monoclinic PbBiO(AsO4) in C2/m, #12 by r2SCAN -> conduction-band effective mass 0.47 m₀
orthorhombic Ti2ICl5 in Amm2, #38 by r2SCAN+U+rVV10 -> conduction-band effective mass 8.10 m₀